Calculated properties

r2SCAN with a full core hole predicts that an O atom (neighbours In at 2.07 Å (which has 5 O), In at 2.17 Å (6 O), In at 2.24 Å (6 O); 2.66 Å from the defect) at an O vacancy (charge +2; the missing O was bonded to 4 In; nearest metals In at 2.1 Å, In at 2.2 Å, In at 2.3 Å, In at 2.7 Å and In at 3.5 Å) in non-crystalline In2O3 (1 eV broadening, energies calibrated against the measured ZnO peak) (remark: such values missed their lab check; a learned potential made the glass; the structure isn't a minimum in HSE06; includes a lasting rearrangement of the glass) has an onset of the O K-edge absorption (where the cross-section reaches 0.25 Mb) of 530.71 eV, a centroid of the O K-edge absorption (over 528 to 548 eV) of 538.15 eV, a peak energy of the O K-edge absorption (1st of 4 peaks) of 533.2 eV, a peak energy of the O K-edge absorption (2nd of 4 peaks) of 535.7 eV, a peak energy of the O K-edge absorption (3rd of 4 peaks) of 538.5 eV and a peak energy of the O K-edge absorption (4th of 4 peaks) of 540.9 eV.

r2SCAN-D4/SMD//B3LYP-D4 predicts that HF2⁻ attack on a Ge(OH)F2-OGe(OH)3 cluster representing GeO2 with Ge–O bond rupture in aqueous medium (extra explicit waters: 3, etchant: 1 M, mechanism: associative) (remark: this method missed its lab check; the change with temperature is unreliable) has a log10 of the Eyring rate per bond in s⁻¹ (80 °C, 1 mol/L of etchant) of 6.8.

HISS gives N_O in amorphous In-Ga-Zn-O (In:Ga:Zn = 5:1:6) (host O site with Zn/In/In/Zn neighbours originally at 1.97/2.05/2.12/2.33 Å) (remark: a learned potential made the glass; not checked against measurements, and a related check on crystals missed; one site in one model) a reaction energy of filling the O vacancy (negative if favourable) (from ½N2, charge 0 when empty and -1 when filled, Fermi level at the conduction band minimum) of 0.39 eV and a reaction energy of filling the O vacancy (negative if favourable) (from ½N2, charge +2 when empty and -1 when filled, Fermi level at the conduction band minimum) of -0.01 eV.

DFT-r2SCAN predicts that an O atom (neighbours In at 2.03 Å (which has 5 O), In at 2.17 Å (5 O), In at 2.36 Å (7 O), In at 2.38 Å (5 O); 1.8 Å from the defect) at an O vacancy holding one H (charge -1; as H on metal; the missing O was bonded to 3 In and 1 Zn; nearest metals In at 1.7 Å, Zn at 2.1 Å, In at 2.5 Å, In at 2.6 Å and In at 3.4 Å) in non-crystalline In–Ga–Zn oxide with [In]:[Ga]:[Zn] = 5:1:3 (remark: such values missed their lab check; a learned potential made the glass; it may ionize in a larger cell; metals trap two of the electrons, and in HSE06 such forms are almost never as stable as charge +1) has a quadrupole coupling C_Q of ¹⁷O of 2.26 MHz and a field-gradient asymmetry η of 0.63.